r²SCAN+rVV10 gives Ca₄(O₂)F₆ (space group Cmmm) a computed band gap of 4.29 eV.
HSE predicts that Cs₂MgGeTe₄ (space group I4̄2m) has a computed band gap of 1.63 eV.
r²SCAN+rVV10 predicts that Cs2AgNbTe4 (space group C2) has a computed band gap of 1.26 eV.
HSE predicts that Cs₄SnO₄ (space group P4̄3n) has a computed band gap of 4.37 eV.
r²SCAN+U predicts that RbCuO (space group Cmcm) has a computed band gap of 1.65 eV.
HSE gives Si₁₃As₉ (space group P2/m) a computed band gap of 1.54 eV.
G0W0 with spin-orbit coupling gives MgZn3Se4 (space group I-42m) a computed band gap of 3.07 eV.
r²SCAN+U gives Cu₆SnO₈ (space group Fm3̄m) a computed band gap of 1.20 eV.
HSE gives Ti₂Ta₂O₉ (space group C2/m) a computed band gap of 3.29 eV.
GW (G₀W₀@r²SCAN) predicts that Al₂Te₃ (space group Imm2) (start: r²SCAN) has a computed band gap of 2.20 eV. As measured, Al2Te3 (phase not stated) has a band gap of 2.5 eV.
r²SCAN+rVV10 predicts that K₂OsO₄ (space group Amm2) has a computed band gap of 1.31 eV.
r²SCAN predicts that sillenite Bi₁₂TiO₂₀ has a computed band gap of 2.86 eV. In the lab, it shows a band gap of 3.1 eV (sillenite, single crystal).